Relaxed structures from a DFT study of Ag at the coincidence interface of Mo(110) with two sheets of graphene

They can include metastable forms and reference structures, such as a clean host or a free molecule. Learned potentials proposed many of the starting structures, and made any amorphous part.

A periodic cell (AgC88Mo95), relaxed in r2SCAN+rVV10 with the first 60 atoms held:
184
Lattice="1.8149 10.2666 0 -9.9819 5.1333 0 1.5356 -0.8638 19.158" pbc="T T T"
C -5.473 10.73 13.515
C -4.086 11.024 13.556
C -4.894 8.398 13.664
C -3.52 8.694 13.7
C -5.863 9.403 13.68
C -3.122 10.023 13.72
C -6.438 11.729 13.681
C -6.036 13.057 13.738
C -4.665 13.352 13.743
C -3.699 12.345 13.768
C -5.284 7.086 13.942
C -6.088 4.4 14.004
C 2.191 6.304 14.019
C -2.564 7.698 13.98
C -7.204 9.109 14.049
C -6.99 14.052 14.034
C -4.173 2.376 14.132
C -4.732 4.732 14.127
C -8.411 5.111 14.133
C -7.046 5.419 14.098
C -4.325 6.07 14.054
C -2.96 6.374 14.087
C -6.639 6.76 14.107
C -1.772 10.313 14.091
C 1.794 4.966 14.169
C 1.209 7.289 14.19
C -7.604 7.77 14.231
C -1.184 7.99 14.183
C 1.611 8.627 14.218
C -0.783 9.33 14.216
C 0.599 0.989 14.321
C -1.795 1.696 14.327
C 0.995 2.318 14.279
C -3.769 3.719 14.279
C -2.386 4.034 14.284
C 0.403 4.657 14.289
C -1.989 5.363 14.285
C -0.193 6.996 14.263
C 0.618 9.624 14.3
C -1.373 11.651 14.26
C -0.797 0.695 14.408
C -1.396 3.029 14.396
C 0.005 3.324 14.389
C -0.593 5.658 14.356
Mo -6.158 7.075 16.447
Mo 1.085 1.962 16.542
Mo -7.962 4.524 16.469
Mo -5.227 4.489 16.457
Mo -2.489 4.467 16.54
Mo -3.43 7.044 16.461
Mo 2.043 7.047 16.482
Mo -0.707 7.073 16.534
Mo -7.042 9.609 16.457
Mo -4.327 9.641 16.536
Mo -1.64 9.649 16.503
Mo 1.114 9.608 16.546
Mo -5.235 12.199 16.531
Mo -2.529 12.222 16.48
Mo -1.604 1.899 16.568
Mo 0.206 4.518 16.552
Mo -0.421 2.796 1.736
Mo -9.503 5.357 1.738
Mo -6.79 5.37 1.728
Mo -4.066 5.374 1.731
Mo -1.323 5.364 1.747
Mo -7.692 7.929 1.728
Mo -4.975 7.942 1.734
Mo -2.235 7.928 1.746
Mo 0.481 7.933 1.745
Mo -8.589 10.501 1.746
Mo -5.88 10.499 1.736
Mo -3.154 10.495 1.739
Mo -6.787 13.066 1.739
Mo -4.078 13.069 1.746
Mo -3.158 2.799 1.752
Mo -0.428 10.496 1.75
Mo -4.979 4.091 3.948
Mo -1.332 1.514 3.963
Mo -7.718 4.085 3.974
Mo -2.243 4.078 3.963
Mo 0.48 4.088 3.977
Mo -5.89 6.65 3.953
Mo -3.152 6.647 3.95
Mo -0.425 6.647 3.977
Mo -8.602 6.654 3.965
Mo -6.797 9.218 3.955
Mo -4.059 9.212 3.951
Mo -1.338 9.219 3.979
Mo 1.389 9.204 3.988
Mo -7.701 11.791 3.977
Mo -4.975 11.779 3.958
Mo -2.248 11.78 3.953
Mo -4.98 7.935 6.143
Mo -5.919 10.456 6.141
Mo -4.049 13.109 6.13
Mo 0.458 0.237 6.206
Mo -3.163 2.808 6.162
Mo -0.441 2.791 6.213
Mo -6.809 5.358 6.192
Mo -4.07 5.381 6.15
Mo -1.337 5.36 6.194
Mo 1.375 5.368 6.239
Mo -7.712 7.921 6.195
Mo -2.229 7.938 6.176
Mo 0.503 7.934 6.236
Mo -3.155 10.528 6.201
Mo -0.444 10.516 6.184
Mo -6.781 13.036 6.245
Mo -1.349 1.514 8.31
Mo -4.958 4.056 8.311
Mo -5.877 6.659 8.322
Mo -3.203 6.655 8.306
Mo -6.764 9.235 8.328
Mo -4.022 9.184 8.297
Mo 1.322 9.278 8.338
Ag -5.052 11.83 8.267
Mo 0.457 4.029 8.41
Mo -2.28 4.093 8.353
Mo -7.781 4.204 8.386
Mo -0.511 6.618 8.356
Mo -8.573 6.689 8.391
Mo -1.336 9.204 8.411
Mo -2.196 11.758 8.379
Mo -7.873 11.842 8.763
C -4.861 5.087 10.541
C -3.469 5.38 10.5
C -4.065 7.719 10.474
C -4.262 2.753 10.595
C -6.645 3.462 10.616
C -5.256 3.761 10.58
C -0.72 6.035 10.639
C -5.853 6.096 10.617
C -3.077 6.72 10.555
C -1.692 7.037 10.56
C -5.455 7.416 10.573
C -6.443 8.423 10.619
C -3.654 9.058 10.559
C -6.024 9.745 10.553
C -4.639 10.049 10.552
C -4.235 11.388 10.59
C -2.843 11.686 10.632
C -2.489 4.374 10.671
C -1.116 4.684 10.667
C -7.238 5.798 10.687
C -1.283 8.374 10.741
C -2.265 9.362 10.667
C -6.998 10.763 10.683
C -5.211 12.389 10.664
C -2.879 3.045 10.774
C 1.2 4 10.799
C -7.631 4.458 10.763
C 1.614 5.333 10.76
C 0.648 6.354 10.752
C -7.812 8.124 10.766
C -1.848 10.697 10.767
C -6.596 12.092 10.75
C -0.16 3.683 10.894
C -8.217 6.795 10.864
C -7.566 13.097 10.938
C 1.048 7.674 10.956
C 0.068 8.679 11.024
C -7.176 14.436 11.008
C -1.925 2.057 11.092
C -0.557 2.367 11.143
C -0.51 10.994 11.144
C 0.026 0.026 11.246
C 0.413 1.358 11.153
C 0.459 9.993 11.249
Mo -6.168 3.214 18.649
Mo -7.054 5.781 18.641
Mo -4.34 5.791 18.635
Mo -5.229 8.355 18.641
Mo 0.207 0.648 18.712
Mo -3.45 3.214 18.678
Mo -0.702 3.218 18.715
Mo 2.044 3.227 18.67
Mo -1.615 5.786 18.702
Mo 1.133 5.795 18.679
Mo -2.519 8.339 18.672
Mo 0.201 8.345 18.683
Mo 2.921 8.356 18.675
Mo -6.146 10.931 18.655
Mo -3.439 10.905 18.665
Mo -0.729 10.905 18.69

A periodic cell (C88Mo96), relaxed in r2SCAN+rVV10 with the first 60 atoms held:
184
Lattice="1.8149 10.2666 0 -9.9819 5.1333 0 1.5356 -0.8638 19.158" pbc="T T T"
C -5.473 10.73 13.515
C -4.086 11.024 13.556
C -4.894 8.398 13.664
C -3.52 8.694 13.7
C -5.863 9.403 13.68
C -3.122 10.023 13.72
C -6.438 11.729 13.681
C -6.036 13.057 13.738
C -4.665 13.352 13.743
C -3.699 12.345 13.768
C -5.284 7.086 13.942
C -6.088 4.4 14.004
C 2.191 6.304 14.019
C -2.564 7.698 13.98
C -7.204 9.109 14.049
C -6.99 14.052 14.034
C -4.173 2.376 14.132
C -4.732 4.732 14.127
C -8.411 5.111 14.133
C -7.046 5.419 14.098
C -4.325 6.07 14.054
C -2.96 6.374 14.087
C -6.639 6.76 14.107
C -1.772 10.313 14.091
C 1.794 4.966 14.169
C 1.209 7.289 14.19
C -7.604 7.77 14.231
C -1.184 7.99 14.183
C 1.611 8.627 14.218
C -0.783 9.33 14.216
C 0.599 0.989 14.321
C -1.795 1.696 14.327
C 0.995 2.318 14.279
C -3.769 3.719 14.279
C -2.386 4.034 14.284
C 0.403 4.657 14.289
C -1.989 5.363 14.285
C -0.193 6.996 14.263
C 0.618 9.624 14.3
C -1.373 11.651 14.26
C -0.797 0.695 14.408
C -1.396 3.029 14.396
C 0.005 3.324 14.389
C -0.593 5.658 14.356
Mo -6.158 7.075 16.447
Mo 1.085 1.962 16.542
Mo -7.962 4.524 16.469
Mo -5.227 4.489 16.457
Mo -2.489 4.467 16.54
Mo -3.43 7.044 16.461
Mo 2.043 7.047 16.482
Mo -0.707 7.073 16.534
Mo -7.042 9.609 16.457
Mo -4.327 9.641 16.536
Mo -1.64 9.649 16.503
Mo 1.114 9.608 16.546
Mo -5.235 12.199 16.531
Mo -2.529 12.222 16.48
Mo -1.604 1.899 16.568
Mo 0.206 4.518 16.552
Mo -0.412 2.797 1.743
Mo -9.492 5.363 1.739
Mo -6.779 5.372 1.731
Mo -4.057 5.372 1.743
Mo -1.32 5.367 1.749
Mo -7.679 7.932 1.729
Mo -4.963 7.939 1.735
Mo -2.23 7.928 1.748
Mo 0.49 7.933 1.744
Mo -8.585 10.501 1.739
Mo -5.869 10.5 1.732
Mo -3.142 10.495 1.744
Mo -0.421 10.5 1.748
Mo -6.773 13.067 1.733
Mo -4.055 13.068 1.738
Mo -3.144 2.801 1.752
Mo -1.324 1.52 3.974
Mo -7.678 4.088 3.96
Mo -4.957 4.093 3.961
Mo -2.228 4.087 3.973
Mo 0.488 4.086 3.969
Mo -3.135 6.648 3.969
Mo -8.588 6.652 3.965
Mo -5.869 6.658 3.958
Mo -0.417 6.653 3.978
Mo -6.778 9.221 3.958
Mo -4.043 9.216 3.959
Mo -1.317 9.214 3.974
Mo 1.395 9.224 3.969
Mo -7.685 11.792 3.966
Mo -4.955 11.788 3.954
Mo -2.229 11.788 3.966
Mo -5.865 10.507 6.14
Mo 0.496 0.23 6.203
Mo -3.132 2.822 6.198
Mo -0.422 2.792 6.213
Mo -6.776 5.373 6.184
Mo -4.053 5.379 6.187
Mo -1.337 5.368 6.226
Mo 1.373 5.366 6.196
Mo -7.701 7.928 6.188
Mo -4.954 7.936 6.154
Mo -2.226 7.93 6.215
Mo 0.493 7.942 6.23
Mo -3.114 10.515 6.172
Mo -0.397 10.507 6.208
Mo -6.774 13.077 6.164
Mo -4.03 13.088 6.173
Mo -1.326 1.519 8.323
Mo -7.684 4.118 8.347
Mo -2.226 4.08 8.338
Mo -5.865 6.651 8.323
Mo -6.761 9.203 8.309
Mo -4.071 9.26 8.306
Mo -7.645 11.76 8.335
Mo -4.95 11.83 8.294
Mo -4.929 4.083 8.355
Mo 0.487 4.11 8.415
Mo -0.407 6.645 8.426
Mo -8.607 6.676 8.397
Mo -3.139 6.678 8.396
Mo -1.339 9.232 8.395
Mo 1.385 9.194 8.402
Mo -2.21 11.771 8.373
C -5.088 10.689 10.434
C -5.893 8.061 10.466
C -4.493 8.358 10.522
C -4.094 9.685 10.537
C -2.705 10.002 10.538
C -6.491 10.396 10.452
C -4.687 12.021 10.523
C -5.686 13.025 10.491
C -7.102 4.095 10.599
C -5.698 4.388 10.644
C -5.297 5.728 10.635
C 1.126 5.95 10.633
C -6.293 6.723 10.585
C -6.89 9.062 10.554
C -7.477 11.402 10.591
C -3.292 12.332 10.605
C -7.081 12.734 10.586
C -7.69 6.427 10.725
C -3.516 7.346 10.69
C -2.145 7.651 10.712
C -8.278 8.749 10.689
C -1.737 8.994 10.697
C -2.301 11.344 10.719
C -4.709 3.403 10.77
C 0.722 4.609 10.803
C -8.089 5.089 10.758
C -3.91 6.021 10.79
C 0.167 6.966 10.758
C 0.576 8.303 10.838
C 1.938 8.61 10.826
C 1.31 2.28 10.888
C -1.19 6.633 10.862
C -0.384 9.321 10.898
C 2.339 9.93 10.993
C -3.355 3.696 11.117
C -2.955 5.023 11.091
C -1.586 5.322 11.142
C -0.964 11.637 11.118
C -0.618 4.315 11.165
C 0.003 10.632 11.187
C -0.433 0.656 11.253
C -0.035 1.99 11.253
C -2.394 2.696 11.314
C -1.007 2.992 11.368
Mo -6.163 3.217 18.649
Mo -7.049 5.78 18.642
Mo -4.331 5.792 18.638
Mo -5.223 8.355 18.642
Mo 0.214 0.65 18.71
Mo -3.446 3.213 18.681
Mo -0.699 3.219 18.722
Mo 2.048 3.226 18.674
Mo -1.608 5.786 18.702
Mo 1.135 5.793 18.677
Mo -2.511 8.34 18.672
Mo 0.206 8.347 18.684
Mo 2.924 8.356 18.674
Mo -6.142 10.931 18.653
Mo -3.433 10.905 18.665
Mo -0.722 10.905 18.689

A slab (C88Mo96), relaxed in r2SCAN+rVV10 with the first 60 atoms held:
184
Lattice="1.8149 10.2666 0 -9.9819 5.1333 0 0 0 30.06" pbc="T T F"
C -5.473 10.73 9.573
C -4.086 11.024 9.614
C -4.894 8.398 9.722
C -5.863 9.403 9.737
C -6.439 11.729 9.739
C -3.52 8.694 9.757
C -3.122 10.023 9.778
C -3.699 12.345 9.825
C -6.036 13.057 9.795
C -4.665 13.352 9.801
C -5.284 7.086 10
C -2.564 7.698 10.038
C -6.088 4.4 10.062
C -4.325 6.07 10.112
C -2.96 6.374 10.145
C -7.204 9.109 10.107
C -1.772 10.313 10.148
C -7.791 11.437 10.077
C -6.99 14.052 10.092
C -4.173 2.376 10.19
C -4.732 4.732 10.185
C -8.411 5.111 10.191
C -7.046 5.419 10.156
C -6.639 6.76 10.165
C 1.209 7.289 10.248
C -1.184 7.99 10.241
C -8.188 10.099 10.226
C -3.769 3.719 10.337
C -2.386 4.034 10.342
C 0.404 4.656 10.347
C -1.989 5.363 10.343
C -0.193 6.996 10.321
C -8.987 7.451 10.337
C -7.604 7.77 10.289
C -0.783 9.329 10.274
C -1.373 11.651 10.318
C -8.371 13.761 10.276
C -1.795 1.696 10.385
C 0.005 3.324 10.447
C -0.593 5.658 10.414
C -9.383 6.122 10.379
C 0.618 9.624 10.358
C -0.797 0.695 10.466
C -1.396 3.029 10.454
Mo -7.962 4.524 12.527
Mo -5.227 4.489 12.514
Mo -3.43 7.044 12.519
Mo -6.158 7.075 12.505
Mo -7.042 9.609 12.515
Mo -7.939 12.18 12.54
Mo -2.529 12.222 12.538
Mo -1.604 1.899 12.626
Mo -2.489 4.467 12.597
Mo 0.206 4.518 12.61
Mo -8.897 7.095 12.6
Mo -0.707 7.073 12.592
Mo -4.327 9.641 12.594
Mo -1.64 9.649 12.56
Mo 1.114 9.608 12.604
Mo -5.234 12.199 12.589
C -4.286 10.014 6.479
C -6.643 10.713 6.526
C -5.267 11.022 6.471
C -6.063 8.38 6.648
C -4.69 8.684 6.553
C -1.934 9.316 6.623
C -7.043 9.386 6.639
C -2.912 10.322 6.558
C -7.62 11.72 6.593
C -4.864 12.351 6.558
C -7.218 13.05 6.638
C -5.843 13.355 6.647
C 0.991 6.28 6.704
C 0.013 7.286 6.716
C -3.711 7.68 6.654
C -2.337 7.986 6.653
C 0.415 8.616 6.725
C -0.564 9.622 6.734
C -2.512 11.649 6.677
C -3.492 12.655 6.674
C -4.909 3.712 6.821
C -7.258 4.412 6.79
C -5.886 4.72 6.83
C 0.591 4.954 6.824
C -5.484 6.05 6.828
C -4.111 6.357 6.797
C -1.36 6.981 6.751
C -6.461 7.057 6.8
C -8.41 9.083 6.813
C -8.194 14.054 6.752
C -2.961 1.686 6.854
C -3.538 4.02 6.925
C -0.78 4.651 6.938
C -9.608 5.113 6.878
C -8.235 5.418 6.883
C -3.135 5.351 6.896
C -1.761 5.656 6.876
C -7.832 6.749 6.901
C -8.81 7.756 6.937
C -0.165 10.947 6.86
C -0.606 0.985 6.953
C -0.203 2.315 7.007
C -2.559 3.013 6.965
C -1.184 3.321 7.011
Mo -6.164 3.215 14.708
Mo -3.447 3.212 14.74
Mo -7.05 5.778 14.701
Mo -4.333 5.789 14.698
Mo -2.513 8.336 14.733
Mo 0.204 8.344 14.741
Mo -7.935 8.355 14.732
Mo -5.224 8.352 14.702
Mo -8.848 10.924 14.735
Mo -6.143 10.929 14.715
Mo -3.435 10.903 14.725
Mo -0.723 10.903 14.748
Mo -7.059 13.487 14.734
Mo -0.7 3.216 14.78
Mo -9.772 5.78 14.768
Mo -1.611 5.783 14.761
Mo -1.616 1.932 16.973
Mo -7.956 4.495 16.957
Mo -5.245 4.502 16.956
Mo -2.526 4.503 16.963
Mo 0.214 4.498 16.97
Mo -8.859 7.061 16.963
Mo -6.141 7.063 16.954
Mo -3.431 7.068 16.956
Mo -0.698 7.061 16.97
Mo -7.048 9.631 16.961
Mo -4.335 9.632 16.953
Mo -1.615 9.628 16.967
Mo 1.109 9.633 16.971
Mo -7.958 12.2 16.965
Mo -5.238 12.198 16.955
Mo -2.525 12.2 16.965
Mo -6.149 3.218 19.193
Mo -3.429 3.216 19.194
Mo -0.702 3.215 19.191
Mo -9.775 5.781 19.192
Mo -7.053 5.782 19.192
Mo -4.333 5.782 19.192
Mo -1.611 5.781 19.191
Mo -7.957 8.348 19.193
Mo -5.238 8.346 19.191
Mo -2.519 8.349 19.19
Mo 0.205 8.348 19.197
Mo -8.866 10.914 19.197
Mo -6.144 10.914 19.191
Mo -3.428 10.916 19.192
Mo -0.706 10.915 19.198
Mo -7.053 13.481 19.191
Mo -1.61 1.931 21.427
Mo -7.961 4.5 21.427
Mo -5.241 4.498 21.426
Mo -2.518 4.497 21.427
Mo 0.205 4.499 21.426
Mo -8.869 7.066 21.427
Mo -6.146 7.065 21.426
Mo -3.425 7.063 21.426
Mo -0.703 7.066 21.428
Mo -7.053 9.629 21.426
Mo -4.331 9.631 21.425
Mo -1.61 9.632 21.428
Mo 1.113 9.631 21.428
Mo -7.961 12.197 21.428
Mo -5.24 12.199 21.426
Mo -2.519 12.2 21.427
Mo -6.148 3.216 23.557
Mo -3.425 3.216 23.555
Mo -0.702 3.215 23.556
Mo -9.777 5.782 23.555
Mo -7.055 5.78 23.556
Mo -4.331 5.783 23.556
Mo -1.61 5.781 23.555
Mo -7.961 8.347 23.554
Mo -5.239 8.348 23.556
Mo -2.519 8.349 23.556
Mo 0.205 8.348 23.555
Mo -8.868 10.914 23.554
Mo -6.145 10.914 23.555
Mo -3.426 10.916 23.556
Mo -0.703 10.916 23.555
Mo -7.053 13.48 23.556

A slab (AgC88Mo95), relaxed in r2SCAN+rVV10 with the first 60 atoms held:
184
Lattice="1.8149 10.2666 0 -9.9819 5.1333 0 0 0 30.06" pbc="T T F"
C -5.473 10.73 9.573
C -4.086 11.024 9.614
C -4.894 8.398 9.722
C -5.863 9.403 9.737
C -6.438 11.729 9.739
C -3.52 8.694 9.757
C -3.122 10.023 9.778
C -3.699 12.345 9.825
C -6.036 13.057 9.795
C -4.665 13.352 9.801
C -5.284 7.086 10
C -2.564 7.698 10.038
C -6.088 4.4 10.061
C -4.325 6.07 10.112
C -2.96 6.374 10.145
C -7.204 9.109 10.107
C -1.772 10.313 10.148
C -7.791 11.437 10.077
C -6.99 14.052 10.092
C -4.173 2.376 10.19
C -4.732 4.732 10.185
C -8.411 5.111 10.191
C -7.046 5.419 10.156
C -6.639 6.76 10.165
C 1.209 7.289 10.248
C -1.184 7.99 10.241
C -8.188 10.099 10.226
C -3.769 3.719 10.337
C -2.386 4.034 10.342
C 0.403 4.657 10.347
C -1.989 5.363 10.343
C -0.193 6.996 10.321
C -8.987 7.451 10.337
C -7.604 7.77 10.289
C -0.783 9.33 10.274
C -1.373 11.651 10.318
C -8.371 13.76 10.276
C -1.795 1.696 10.385
C 0.005 3.324 10.447
C -0.593 5.658 10.414
C -9.383 6.122 10.379
C 0.618 9.624 10.358
C -0.797 0.695 10.466
C -1.396 3.029 10.454
Mo -7.962 4.524 12.526
Mo -5.227 4.489 12.514
Mo -3.43 7.044 12.519
Mo -6.158 7.075 12.505
Mo -7.042 9.609 12.515
Mo -7.939 12.18 12.54
Mo -2.529 12.222 12.537
Mo -1.604 1.899 12.626
Mo -2.489 4.467 12.597
Mo 0.206 4.518 12.61
Mo -8.897 7.095 12.6
Mo -0.707 7.073 12.592
Mo -4.327 9.641 12.594
Mo -1.64 9.649 12.56
Mo 1.114 9.608 12.603
Mo -5.235 12.199 12.588
C -4.43 9.803 6.486
C -3.055 10.112 6.542
C -5.411 10.811 6.476
C -5.007 12.141 6.535
C -4.833 8.475 6.579
C -2.078 9.105 6.617
C -6.785 10.503 6.555
C -2.654 11.44 6.638
C -7.763 11.51 6.616
C -3.634 12.446 6.632
C -7.36 12.84 6.632
C -5.986 13.146 6.622
C 0.849 6.07 6.734
C -0.13 7.076 6.735
C -3.854 7.471 6.676
C -2.48 7.776 6.668
C -6.205 8.171 6.682
C 0.272 8.405 6.72
C -7.185 9.177 6.678
C -0.707 9.412 6.714
C -8.337 13.844 6.735
C -5.051 3.503 6.782
C -7.401 4.204 6.756
C -6.029 4.51 6.802
C -5.627 5.839 6.828
C -4.254 6.147 6.809
C -6.604 6.847 6.815
C -1.503 6.772 6.773
C -8.552 8.873 6.844
C -0.307 10.738 6.823
C -1.288 11.743 6.812
C -7.937 15.17 6.849
C -0.749 0.775 6.921
C -2.702 2.803 6.934
C -3.681 3.81 6.899
C 0.449 4.745 6.855
C -3.278 5.141 6.898
C -8.378 5.208 6.857
C -1.904 5.446 6.893
C -7.975 6.538 6.898
C -8.954 7.545 6.943
C -0.346 2.104 6.992
C -1.328 3.111 7
C -0.924 4.441 6.952
Mo -6.162 3.215 14.708
Mo -3.446 3.211 14.741
Mo -7.052 5.777 14.699
Mo -4.331 5.79 14.695
Mo -2.511 8.337 14.737
Mo 0.204 8.344 14.738
Mo -7.937 8.356 14.734
Mo -5.225 8.352 14.702
Mo -8.849 10.924 14.734
Mo -6.142 10.928 14.712
Mo -3.436 10.903 14.722
Mo -0.723 10.904 14.746
Mo -7.061 13.487 14.738
Mo -0.7 3.216 14.781
Mo -9.772 5.779 14.769
Mo -1.61 5.783 14.761
Mo -4.336 9.634 16.95
Mo -1.614 1.933 16.98
Mo -7.955 4.497 16.954
Mo -5.247 4.502 16.953
Mo -2.526 4.504 16.963
Mo 0.21 4.496 16.977
Mo -8.86 7.06 16.963
Mo -6.14 7.062 16.951
Mo -3.432 7.066 16.953
Mo -0.692 7.058 16.973
Mo -7.054 9.633 16.959
Mo -1.616 9.627 16.959
Mo 1.103 9.636 16.974
Mo -7.957 12.202 16.957
Mo -5.238 12.195 16.951
Mo -2.519 12.197 16.963
Mo -6.148 3.218 19.179
Mo -3.43 3.22 19.191
Mo -0.702 3.215 19.193
Mo -9.77 5.781 19.193
Mo -7.06 5.783 19.19
Mo -4.327 5.781 19.189
Mo -1.617 5.782 19.192
Mo -7.957 8.343 19.191
Mo -5.239 8.346 19.178
Mo 0.205 8.348 19.194
Mo -2.517 8.355 19.178
Mo -8.869 10.906 19.205
Mo -6.148 10.912 19.188
Mo -3.425 10.918 19.189
Mo -0.703 10.923 19.206
Mo -7.056 13.474 19.179
Mo -1.613 1.928 21.413
Mo -7.953 4.483 21.408
Mo -5.245 4.504 21.399
Mo -2.502 4.488 21.446
Mo 0.208 4.501 21.412
Mo -8.886 7.075 21.447
Mo -6.142 7.059 21.399
Mo -3.434 7.08 21.407
Mo -0.717 7.073 21.425
Mo -7.047 9.615 21.426
Mo -4.324 9.632 21.417
Mo -1.601 9.644 21.432
Mo 1.127 9.623 21.426
Mo -7.971 12.185 21.432
Mo -5.249 12.198 21.417
Mo -2.526 12.215 21.427
Mo -3.535 3.255 23.533
Mo -9.719 5.688 23.528
Mo -1.669 5.875 23.527
Mo -7.852 8.308 23.532
Mo 0.205 8.348 23.536
Mo -8.897 10.888 23.541
Mo -6.146 10.909 23.54
Mo -3.426 10.921 23.54
Mo -0.676 10.941 23.542
Mo -6.163 3.208 23.557
Mo -7.043 5.766 23.551
Mo -4.345 5.797 23.551
Mo -5.224 8.355 23.557
Mo -2.499 8.38 23.566
Mo -7.074 13.449 23.567
Ag -0.703 3.215 23.886

A slab (AgC88Mo96), relaxed in r2SCAN+rVV10 with the first 60 atoms held:
185
Lattice="1.8149 10.2666 0 -9.9819 5.1333 0 0 0 30.06" pbc="T T F"
C -5.473 10.73 9.573
C -4.086 11.024 9.614
C -4.894 8.398 9.722
C -5.863 9.403 9.737
C -6.438 11.729 9.739
C -3.52 8.694 9.757
C -3.122 10.023 9.778
C -3.699 12.345 9.825
C -6.036 13.057 9.795
C -4.665 13.352 9.801
C -5.284 7.086 10
C -2.564 7.698 10.038
C -6.088 4.4 10.061
C -4.325 6.07 10.112
C -2.96 6.374 10.145
C -7.204 9.109 10.107
C -1.772 10.313 10.148
C -7.791 11.437 10.077
C -6.99 14.052 10.092
C -4.173 2.376 10.19
C -4.732 4.732 10.185
C -8.411 5.111 10.191
C -7.046 5.419 10.156
C -6.639 6.76 10.165
C 1.209 7.289 10.248
C -1.184 7.99 10.241
C -8.188 10.099 10.226
C -3.769 3.719 10.337
C -2.386 4.034 10.342
C 0.403 4.657 10.347
C -1.989 5.363 10.343
C -0.193 6.996 10.321
C -8.987 7.451 10.337
C -7.604 7.77 10.289
C -0.783 9.33 10.274
C -1.373 11.651 10.318
C -8.371 13.76 10.276
C -1.795 1.696 10.385
C 0.005 3.324 10.447
C -0.593 5.658 10.414
C -9.383 6.122 10.379
C 0.618 9.624 10.358
C -0.797 0.695 10.466
C -1.396 3.029 10.454
Mo -7.962 4.524 12.526
Mo -5.227 4.489 12.514
Mo -3.43 7.044 12.519
Mo -6.158 7.075 12.505
Mo -7.042 9.609 12.515
Mo -7.939 12.18 12.54
Mo -2.529 12.222 12.537
Mo -1.604 1.899 12.626
Mo -2.489 4.467 12.597
Mo 0.206 4.518 12.61
Mo -8.897 7.095 12.6
Mo -0.707 7.073 12.592
Mo -4.327 9.641 12.594
Mo -1.64 9.649 12.56
Mo 1.114 9.608 12.603
Mo -5.235 12.199 12.588
C -4.338 9.604 6.506
C -5.318 10.611 6.482
C -4.915 11.942 6.525
C -4.74 8.276 6.606
C -1.986 8.906 6.64
C -2.963 9.912 6.558
C -6.693 10.303 6.565
C -2.562 11.241 6.638
C -7.671 11.31 6.621
C -3.542 12.247 6.622
C -7.268 12.64 6.622
C -5.894 12.947 6.602
C -7.309 4.005 6.733
C -3.762 7.273 6.708
C -2.388 7.577 6.701
C -6.112 7.972 6.7
C 0.364 8.206 6.728
C -7.092 8.978 6.694
C -0.615 9.213 6.725
C -8.245 13.645 6.726
C -4.958 3.304 6.77
C -5.936 4.311 6.787
C -8.285 5.009 6.838
C -5.535 5.64 6.83
C -4.162 5.948 6.829
C 0.942 5.871 6.751
C -6.512 6.647 6.82
C -1.411 6.573 6.803
C -0.038 6.877 6.756
C -0.214 10.539 6.821
C -1.195 11.545 6.809
C -7.844 14.971 6.832
C -0.656 0.576 6.911
C -2.61 2.604 6.932
C -3.589 3.611 6.899
C 0.542 4.546 6.873
C -3.186 4.941 6.913
C -1.812 5.247 6.916
C -7.884 6.339 6.891
C -8.861 7.346 6.944
C -8.46 8.674 6.857
C -0.254 1.905 6.988
C -1.235 2.911 7.003
C -0.831 4.242 6.968
Mo -6.163 3.215 14.708
Mo -3.447 3.211 14.74
Mo -7.05 5.777 14.701
Mo -4.333 5.789 14.698
Mo -2.513 8.336 14.733
Mo 0.204 8.345 14.741
Mo -7.935 8.355 14.732
Mo -5.224 8.352 14.701
Mo -8.848 10.924 14.734
Mo -6.142 10.929 14.714
Mo -3.435 10.903 14.725
Mo -0.723 10.904 14.748
Mo -7.059 13.488 14.734
Mo -0.7 3.216 14.78
Mo -9.772 5.78 14.768
Mo -1.61 5.782 14.761
Mo -1.616 1.931 16.973
Mo -7.956 4.495 16.958
Mo -5.246 4.502 16.956
Mo -2.527 4.502 16.962
Mo 0.213 4.496 16.968
Mo -8.859 7.06 16.963
Mo -6.141 7.062 16.953
Mo -3.431 7.069 16.953
Mo -0.698 7.061 16.968
Mo -7.048 9.631 16.958
Mo -4.334 9.633 16.951
Mo -1.614 9.63 16.967
Mo 1.109 9.634 16.972
Mo -7.958 12.201 16.963
Mo -5.238 12.199 16.955
Mo -2.525 12.201 16.965
Mo -6.148 3.219 19.193
Mo -3.428 3.215 19.194
Mo -0.703 3.212 19.19
Mo -9.775 5.78 19.192
Mo -7.053 5.782 19.191
Mo -4.331 5.78 19.189
Mo -1.612 5.78 19.188
Mo -7.958 8.347 19.189
Mo -5.236 8.348 19.189
Mo 0.204 8.349 19.194
Mo -2.518 8.35 19.187
Mo -8.867 10.913 19.195
Mo -6.142 10.915 19.187
Mo -3.426 10.918 19.191
Mo -0.706 10.917 19.199
Mo -7.052 13.481 19.189
Mo -1.605 1.925 21.432
Mo -7.961 4.5 21.43
Mo -5.238 4.497 21.426
Mo -2.518 4.497 21.427
Mo 0.203 4.493 21.422
Mo -8.871 7.067 21.428
Mo -6.134 7.08 21.399
Mo -3.422 7.064 21.42
Mo -0.706 7.066 21.422
Mo -7.053 9.63 21.418
Mo -4.329 9.637 21.421
Mo -1.609 9.633 21.428
Mo 1.111 9.632 21.428
Mo -7.972 12.182 21.402
Mo -5.238 12.198 21.426
Mo -2.524 12.206 21.432
Mo -7.029 5.813 23.536
Mo -5.231 8.356 23.54
Mo -8.875 10.906 23.538
Mo -7.078 13.448 23.536
Mo -6.146 3.216 23.603
Mo -3.434 3.219 23.562
Mo -0.7 3.203 23.562
Mo -9.779 5.782 23.6
Mo -4.33 5.784 23.561
Mo -1.613 5.777 23.554
Mo -7.965 8.348 23.557
Mo 0.204 8.348 23.561
Mo -2.514 8.354 23.555
Mo -6.14 10.915 23.559
Mo -3.428 10.928 23.561
Mo -0.694 10.914 23.562
Ag -7.966 4.501 25.745
